r²SCAN+rVV10 predicts that BaCe2Si2S8 (space group Cc, monoclinic) has a formation energy of -1.8 eV per atom. DFT (r2SCAN) gives Y2Sc (space group Cm, monoclinic) a formation energy of 0.0 eV per atom. r²SCAN+rVV10 predicts that AgHgSeCl (space group Pbam, orthorhombic) has a formation energy of -0.5 eV per atom. r²SCAN+rVV10 predicts that AlTe (space group R3m) has a formation energy of -0.4 eV per atom. r²SCAN+rVV10 gives LiBaInSb2 (space group I-4m2, tetragonal) a formation energy of -0.8 eV per atom. r²SCAN+rVV10 gives Cs2PaI6 (space group Fm-3m, cubic) a formation energy of -1.5 eV per atom. r²SCAN+rVV10 predicts that C19H14F2O5 (space group P-1, triclinic) has a formation energy of -0.3 eV per atom. DFT (r2SCAN) predicts that La2NiRh4Ge3 (space group P-4m2, tetragonal) has a formation energy of -0.8 eV per atom. DFT (r2SCAN) predicts that Ti2VRh9 (space group P4/mmm) has a formation energy of -0.6 eV per atom. DFT (r2SCAN) predicts that HfTaNb2 (space group Fm-3m) has a formation energy of 0.1 eV per atom. DFT (r2SCAN) predicts that BaZnSbF (space group P4/nmm) has a formation energy of -2.0 eV per atom. r²SCAN+U predicts that MnVP2O7 (space group C2, monoclinic) has a formation energy of -2.5 eV per atom. DFT (r2SCAN) predicts that CaMg4Pd (space group Pmma) has a formation energy of -0.3 eV per atom. DFT (r2SCAN) gives LiMnS2 (space group Pnnm, orthorhombic) a formation energy of -1.2 eV per atom. DFT (r2SCAN) gives BaGa2Al (space group Pnma, orthorhombic) a formation energy of -0.5 eV per atom. DFT (r2SCAN) predicts that Gd3Al4AmO12 (space group Pm, monoclinic) has a formation energy of -3.5 eV per atom. DFT (r2SCAN) gives Zr2NiRu (space group P4/mmm) a formation energy of -0.5 eV per atom. DFT (r2SCAN) predicts that ordered ZnSn0.5Si0.5P2 (space group I-4, tetragonal) has a formation energy of -0.3 eV per atom. r²SCAN+rVV10 predicts that NaSnSbBr6 (space group P4_2nm, tetragonal) has a formation energy of -0.9 eV per atom. r²SCAN+rVV10 predicts that ordered Cs0.8Rb0.2I (space group Immm, orthorhombic) has a formation energy of -1.7 eV per atom. DFT (r2SCAN) predicts that FePd (space group P4/nmm) has a formation energy of -0.1 eV per atom. DFT (r2SCAN) gives Mg5ZrPd6 (space group Immm, orthorhombic) a formation energy of -0.7 eV per atom. r²SCAN+U gives Ca2CrRuO6 (space group P2_1/c, monoclinic) a formation energy of -2.5 eV per atom. r²SCAN+rVV10 predicts that C3H8INO2 (space group P2_1/c, monoclinic) has a formation energy of -0.5 eV per atom. DFT (r2SCAN) gives SrRhN (space group P42/mmc) a formation energy of -0.7 eV per atom. r²SCAN+U predicts that CuMg2O3 (space group Immm, orthorhombic) has a formation energy of -2.2 eV per atom. DFT (r2SCAN) gives ordered K0.5Li0.5PO3 (space group C2/c, monoclinic) a formation energy of -2.5 eV per atom. r²SCAN+U predicts that LaCu3Ti4O12 (space group Im-3, cubic) has a formation energy of -2.7 eV per atom. DFT (r2SCAN) gives LaSi2P6 (space group Cmc2_1, orthorhombic) a formation energy of -0.6 eV per atom. DFT (r2SCAN) gives Sc3Zr2In3 (space group Immm, orthorhombic) a formation energy of -0.4 eV per atom. r²SCAN+rVV10 gives BiCrSe2 (space group P21/m) a formation energy of -0.6 eV per atom. DFT (r2SCAN) predicts that Pu6VO12 (space group R-3) has a formation energy of -3.4 eV per atom.